First-principles data

Crystal; Case; Functional; Remark; Result
α-cristobalite SiO₂(101) at a coverage of 4.9 OCH₃ nm⁻²; "band of the Si-O stretch of O bonded to C and Si (mixed with the motion of the slab's own bonds; O-C stretch of CH3 bonded to O; 8 modes per cell), simulation cell of 1.6 nm²"; rev-vdW-DF2; "not checked against measurements; less sure, as it couples to atoms that were held"; infrared intensity (per cell, field normal to the surface) 170 km/mol
amorphous InGaZnO₄ (a-InGaZnO₄); "O atom (bonded to 1 Ga and 2 Zn; 2.92 Å from the defect) at interstitial H (charge -1; as H on metal; nearest metals Zn at 1.7 Å, Zn at 1.7 Å, Ga at 2.8 Å, Zn at 3.4 Å and Ga at 3.5 Å)"; r2SCAN; "not checked against measurements; a learned potential made the glass; usually not the lowest form at this charge; includes a lasting rearrangement of the glass; without the cell's charged background, about 0.2 eV higher per unit of positive charge; with the core hole its sign may differ"; "initial-state O 1s binding-energy shift (relative to its element's mean in the defect-free film) -0.48 eV; initial-state O 1s binding-energy shift (relative to the same atom without the defect) -0.14 eV"
adsorbate-free Ru(0001); "Si atom (in C3H7Cl2Si; bonded to C and 2 Cl, and to Ru of the surface) of reacted Si(nPr)Cl3 (split into C3H7Cl2Si (on Ru) and Cl (on Ru)), surface concentration Γ = 0.99 nm⁻²"; r²SCAN+rVV10; other products may be lower; "bond length Si-C 1.87 Å; shortest bond length Si-Cl 2.20 Å; longest bond length Si-Cl 2.21 Å; bond length Si-Ru (to the surface) 2.29 Å; height above the adsorbate-free surface's top heavy atom 2.2 Å"